Computed values

Formula; Symmetry; System; Functional; Remark; Effective mass of electrons [m_e]
Al2GaAs2Sb; #44; -; BEEF-vdW; -; 0.07
CdBeSe2; #8; -; r²SCAN; -; 0.18
GaPtNb; #216; -; SCAN; -; 0.17
HgMnSr2O2Se2; #8; -; HSEsol; -; 0.22
Ag2BaSiS4; #121; -; r²SCAN; -; 0.26
TaCs2OI4Br; #107; -; OFR2; -; 0.85
Ba3MgO4; P63/mmc; -; PBEsol+D3; -; 0.24
lithium azide (LiN3); #166; -; mBEEF; -; 1.69
SrP4; P21/c; -; r²SCAN; -; 0.98
TiMgTeO6; #149; -; HSE; -; 0.70
CaSrBaAs2; #36; -; GGA-PBEsol; -; 0.35
ZnLiPSe4; #82; -; EV93; -; 1.26
YBiOS2; Ima2; -; GGA-PBEsol; -; 0.22
Cu2MgSiS4; I-42m; -; GGA-PBEsol; -; 0.23
NbPtIn; F-43m; -; GGA-PBEsol; -; 0.12
GaB3As2PSb; Cm; -; r²SCAN; doubtful: the gap is so narrow that the bands may be inverted; 1.26
Mg3HgO4; Cmmm; -; GGA-PBEsol; -; 0.22
MnZnS2; P-4m2; -; r²SCAN+SOC; -; 0.28
NbTaF8; #65; -; HSE06+D3(BJ); doubtful; 0.84
HfBiFeCaO6; #146; -; r²SCAN; not the ground state; 2.85
ZnNa2SiSe4; #121; -; r²SCAN+D3(BJ); -; 0.40
Al2B2PAs3; Cm; -; PBEsol+D3; -; 0.28
silver aluminum ditelluride (AgAlTe2); #84; -; TPSS; -; 1.26
InTlCs2Te2; #6; superlattice with a 1 + 1 repeat; LDA; -; 0.68